{"formula": "AuCuRb2Te2", "case": "(100)-cut slab, thickness: approx. 8 Å, indexing: ordered cell, substitution: Tl for outermost Rb", "xc": "PBEsol", "calculated smallest direct gap [eV]": 0.349}
{"formula": "Bi3In3Se8", "sg": "R-3m", "xc": "BEEF-vdW", "density of states within about 0.4 eV of the Fermi level [states/eV per atom]": 0.249}
{"formula": "YLuH2O2S2", "sg": "Pm", "xc": "MS-PBEl", "hole mass (harmonic mean over directions) [m_e]": 1.033, "energy of mixing from YHOS and LuHOS in the P21/m structure [meV/atom]": 1.659}
{"formula": "HfTi2GeO8", "sg": "Cm", "case": "In substituting for Ti (5-fold site), 1 in 6", "xc": "vdW-DF-C09", "net spin moment of the cell [μB]": 1, "largest spin moment on one atom [μB]": 0.788}